C (space group Fd-3m), Sn on C's site next to a vacancy of C, charge -1, spin 1/2, about C2h symmetry, nucleus: C with 4 C at 1.54 to 1.55 Å, 2.41 Å from the atom with the most spin, mean of 4 alike | HSE06 hybrid DFT | ¹³C isotropic hyperfine parameter a_iso 10.5 MHz | anisotropic ¹³C HFC A_aniso (A∥ = A_iso + 2A_aniso) 1.78 MHz | local spin population from Voronoi analysis 0.013 electrons | site-projected net spin of s character (PAW sphere) 0.002 electrons | spin-up minus spin-down p occupation in the atom's PAW sphere 0.009 electrons